Computed values

Pt(CH3)2 adsorbed on Si-terminated PtSi(011) (axes b < a < c) | rev-vdW-DF2 (remark: this method missed its lab check; a pose with a barely broken bond is lower; some starts fell apart, so it may be short-lived) | formation energy (against Pt(s), CH4(g) and H2(g)) 0.75 eV
Si dangling bond (three Si back bonds) near the interface of HfO2/SiO2/Si(001), 0.4 Å into the Si from interface 1, the upper (001) face of Si against SiO2, total charge +1, reaction: Si-H + H on an anion → bare Si + H2 | r2SCAN (remark: one path at one site in one model; the reactants have a lower arrangement; the same calculation in HSE06 missed its lab check) | forward barrier 1.01 eV
interstitial hydrogen in amorphous InGaZnO4 quenched at 270 K/ps, mean across samples | DD-PBE0 + transition-state theory with r2SCAN prefactors (remark: a learned potential made the glass; the activation energy is too high, to judge by measurements) | log10 of the defect's diffusivity in cm²/s (charge +1, at 100 °C) -19.2 | log10 of the defect's diffusivity in cm²/s (charge +1, at 200 °C) -15.4 | log10 of the defect's diffusivity in cm²/s (charge +1, at 300 °C) -13.0 | log10 of the defect's diffusivity in cm²/s (charge +1, at 400 °C) -11.3
Mo(HCl)(NH)Cl4 adsorbate on the mixed molybdenum/nitrogen termination of beta-Mo2N(001) | rev-vdW-DF2 | N-H bond length within the adsorbate 1.04 Å
CF4 on Si(100)-(2×1) where every dimer carries one OH on one atom and one H on the other, the OH always on the same side of the row, undissociated, 0.85 molecules/nm² | HSE06-D3//r2SCAN+rVV10 (remark: not checked against measurements) | adsorption energy (negative if bound) -0.14 eV
clean Cu(110), surface Cu atom (bonded to 7 Cu; level with the surface's top heavy atom; one of 12 alike) | r2SCAN on r2SCAN+rVV10 geometries | Bader charge of Cu (ground state) -0.01 e | Bader charge of Cu (with the core hole, counting its charge) 0.42 e
antipolar orthorhombic (Pbca) Hf0.5Zr0.5O2 with Gd on 12.5% of the cation sites, Ge on 6.25% of the cation sites and compensating vacancies on 3.12% of the O sites, stress-free, one quasi-random Hf13Zr13Gd4Ge2O62 cell | r2SCAN+rVV10 (remark: not checked against measurements) | energy relative to the polar Pca21 phase 3.1 meV per formula unit
cluster of 5 Ta atoms on the clean (100) surface of distorted cubic TaN, lowest in energy among the flat-lying isomers | PBEsol (remark: a soft, vacancy-free slab, unlike the real crystal) | shortest Ta-Ta distance within the cluster 2.63 Å | shortest distance to a surface N atom 2.00 Å | net Bader charge on the cluster 1.40 e | net Hirshfeld spin moment on the cluster 0.0 μB | adhesion energy against the free cluster frozen in this shape (positive if bound) 19.62 eV